HgRb₂Se₂ (Pbam) by G₀W₀@r2SCAN (with r2SCAN's spin-orbit coupling added) → calculated least direct gap by G0W0 with spin-orbit coupling 3.59 eV, calculated excess of the least direct gap over the band gap by G0W0 with spin-orbit coupling 0.04 eV
CoFe₆Ge (R3m), (0001) face by r²SCAN → surface energy 2.06 J/m2
KSrP (Pnma) by HSE06 → energy of the cheapest swap of two unlike atoms 0.65 eV
Cl₄LuNa (Pbcn) by r²SCAN → volume 27.0 Å³/atom
Mn₂S₆Ti (P3̄m1) by r2SCAN+rVV10 → shear modulus 28 GPa, Young's modulus 68 GPa
Pt2B (Pnnm) by r²SCAN → magnetic moment 0.00 μB/atom
SrCu2GeS4 (P3221) by an optimally tuned hybrid (PBE-based, with a spin-orbit correction) → calculated excess of the least direct gap over the band gap, by the optimally tuned hybrid 0.06 eV
CuSSb (Pnma) by r²SCAN → energy of the cheapest swap of two unlike atoms 1.40 eV
F₆FeZr (R3̄) by r2SCAN+rVV10 → magnetic moment 0.00 μB/atom
C₂CoN₂S₂ (C2/m) by r2SCAN+U → bulk modulus 19 GPa
B₂TaW (Amm2), (015) face by r²SCAN → surface energy 3.23 J/m2
F₆PdPt (R3̄) by r2SCAN0 → largest atomic moment 1.52 μB, magnetisation 0.22 T, lead of parallel spins over the best other order 2 meV per magnetic atom [experiment: saturation moment per atom 0.212 μB (LiSbF6 type, 4.2 K, magnetization vs 1/H)]